Calculated properties

We ran r2SCAN+rVV10 on an O atom (bonded to S, and to Ti of the surface) of intact adsorbed SO2 on pristine C54 TiSi2(001) (surface concentration Γ = 0.64 nm⁻²) (remark: the thin slab distorts; the surface is metastable, as it has a lower form; at best metastable, as a reacted form is lower) and found that its bond length O-S is 1.55 Å, its bond length O-Ti (to the surface) is 2.03 Å and its height above the adsorbate-free surface's top heavy atom is 2.0 Å.